First-principles data

BaNiSn₂ (space group No. 63)
functional: HSE06 hybrid DFT
Debye temperature from elastic constants: 244.2 K